{"compound": "ScW₂", "space_group": "Fd-3m", "system": "(100) surface plane", "method": "r²SCAN", "E_surf [J m-2]": 2.58}
{"compound": "Li3Ag3Sn2", "space_group": "R3m", "system": "(01-12) surface", "method": "r²SCAN", "E_surf [J m-2]": 0.71}